Simulation summary

Compound; Symmetry; System; Method; Electron affinity [eV]
hexagonal ordered W0.5Mo0.5Se2; P-6m2, no. 187; (0001) slab, top layer Se, then W, from the bulk band edges; r²SCAN+rVV10; 4.06